First-principles data

Within r2SCAN ΔSCF on r2SCAN+rVV10 geometries, an O atom (in C6O6W; bonded to C; 4.7 Å above the adsorbate-free surface's top heavy atom) of reacted W(CO)6 (turned into C6H2NO6W (with NH2 from the slab, on Hf)) on aminated m-HfO₂(001) surface with bridging NH₂ and bridging OH coverages of 3.8 and 3.8 nm⁻², respectively (coverage 0.95 per nm²) (remark: its lab check passed, but had no case like this; the surface is metastable, as it has a lower form; other products may be lower) is found to have an O 1s BE (vs. E_vac of the adsorbate-free surface, one-point calibration to experiment) of 537.21 eV, a binding energy offset of the oxygen 1s photoemission peak from the substrate's own peak of 2.50 eV, an initial-state component of the O 1s binding energy shift with respect to the substrate line of 1.94 eV and a final-state (screening) contribution to the O 1s binding energy shift from the substrate line of 0.56 eV.